Computed values

With PBEsol+D3(BJ), we obtain for Cs1 Na2 P1 (Pmmn) a ΔH_f of -0.41 eV atom⁻¹. Calculations on As1 Ga5 In1 Sb5 (P3m1) with PBEsol yield a shear modulus (VRH average) of 28.25 GPa, a VRH Young's modulus of 71.52 GPa, an elastic constant C11 of 91.42 GPa, an elastic constant C12 of 32.63 GPa, an elastic constant C13 of 26.97 GPa and an elastic constant C33 of 102.5 GPa. With r2SCAN, we obtain for ordered Cd0.2Hg0.6Zn0.2S (R3m) (at 1.5 GPa) a volume per atom of 24.0 Å3/atom. Calculations on C4 V3 Zr1 (Pmm2) (constrained to the TiV3C4 lattice) with PBEsol yield a DOS near E_F (about ±0.2 eV) of 0.497 states/eV per atom. With LDA, we obtain for Al3 Au1 Ru2 (Cmmm) a ΔH_f of -0.66 eV atom⁻¹. With PBEsol, we obtain for O3 W1 (P21/c) ([001]–[010] shear strain: +1.2%) an E_strain of 0.145 meV atom⁻¹ and a shear stress σ_s of 0.534 GPa. Calculations on Nb3Ta4Mo (P4/mmm) with optB88-vdW yield a theoretical bandgap of 0.00 eV. Calculations on Cs2SrS2O8 (R-3m) with PBEsol (remark: doubtful) yield a hole effective mass m_h* harmonically averaged over directions of 7.921 m_0. With PBEsol, we obtain for Mg5 Sr1 Te6 (C2/m) a hole effective mass m_h* harmonically averaged over directions of 0.335 m_0, a shear modulus (VRH average) of 27.47 GPa, a VRH Young's modulus of 68.74 GPa, a ν_VRH of 0.251 and a polycrystalline longitudinal sound velocity of 4.102 km/s. Calculations on C1 Ta1 Zr1 (C2/m) with PBEsol yield a DOS near E_F (about ±0.2 eV) of 0.564 states/eV per atom, an isotropically averaged Drude plasma energy of 3.381 eV and a (ρλ)_avg over directions of 15.97 10⁻¹⁶ Ω m². Calculations on Cu1 Pt5 (P-62m) with EAM (force field) yield a volume per atom of 14.4 Å3/atom. Calculations on Ag2 Au1 F6 Na3 (C2/m) (ε_biax = +1.6% in the (001) plane) with r2SCANh yield a theoretical bandgap of 3.24 eV. With SevenNet-0 (machine-learned potential), we obtain for Sc1 Si2 Y1 (Amm2) a volume per atom of 20.1 Å3/atom. With PET-OMAD-S+D3(BJ) (machine-learned potential), we obtain for 1T-SnS2 (+0.8% [11-20] uniaxial strain) an E_strain of 0.472 meV atom⁻¹ and a σ (uniaxial, tension positive) of 0.872 GPa. With r2SCAN, we obtain for Cu2CdTiS2Se2 (C2) a ΔH_f of -0.79 eV atom⁻¹. Calculations on ordered Zn0.75Hg0.25S (P-43m) with LDA (remark: doubtful: it includes the strain energy of another functional's geometry) yield a mixing energy relative to ZnS and HgS in the F-43m structure of 17.62 meV atom⁻¹.